Calculated properties

With HSE06+D3, we obtain for C2H6Hg (P2_1/c, monoclinic) (remark: doubtful) an electron effective mass of 1.01 m_e.
Calculations on Fr2KInCl6 (Fm-3m, cubic) with AK13 yield an electron effective mass of 1.42 m_e.
Calculations on ZrSnPtS6 (P3m1, trigonal) ((0001)-plane biaxial strain: +1%, cell clamped out of plane) with revTPSS yield an electron effective mass of 0.60 m_e.
With r²SCAN+D3(BJ), we obtain for Sn2S3Se (P-1, triclinic) (-3.6% equibiaxial strain in (001)) (remark: doubtful) an electron effective mass of 0.35 m_e.
Calculations on Al7As4Sb3 (R3, rhombohedral) (+1.6% [0001] uniaxial strain) with HSE06 yield an electron effective mass of 0.32 m_e.
With r²SCAN, we obtain for InGaAl5P7 (R3m, rhombohedral) ((0001)-plane biaxial strain: +2%, cell clamped out of plane) an electron effective mass of 0.35 m_e.
Calculations on C4F6 (R-3m, rhombohedral) (at 6 GPa) with rVV10 (remark: doubtful) yield an electron effective mass of 2.91 m_e.
With PBEsol, we obtain for tetragonal SiS2 (I-42d) an electron effective mass of 0.50 m_e.
Calculations on Ru2As2TeSe (P-1, triclinic) with r²SCAN+rVV10 yield an electron effective mass of 0.85 m_e.
Calculations on C18H22As2O4 (P-1, triclinic) with LDA yield an electron effective mass of 3.05 m_e.
With r²SCAN+D3(BJ), we obtain for WMo2Se4Te2 (P3m1, trigonal) (+3.6% [11-20] uniaxial strain) an electron effective mass of 0.65 m_e.
Calculations on RbAgPtF6 (P312, trigonal) with TASK (remark: doubtful) yield an electron effective mass of 6.94 m_e.
Calculations on zinc metasilicate ilmenite (-1% equibiaxial strain in (10-10)) with r²SCAN yield an electron effective mass of 0.36 m_e.
Calculations on Pb2Hg2SeTe3 (P-4m2, tetragonal) with WC (remark: doubtful) yield an electron effective mass of 0.92 m_e.
With r²SCAN, we obtain for Mg2CdZnS4 (Cm) an electron effective mass of 0.22 m_e.
With HSE06, we obtain for boron phosphide (P6_3/mmc, hexagonal) (-1.5% equibiaxial strain in (0001)) an electron effective mass of 0.39 m_e. Measurements on unstrained BP (zincblende, F-43m) find an electron mass of 0.67 m_e (300 K).